Calculated properties

AgMnCaGe₂ (space group F222)
functional: SevenNet-l3i5 (machine-learned potential)
E_mix (ref. CaAg₂Ge₂ and CaMn₂Ge₂, both I4/mmm): 48.58 meV per atom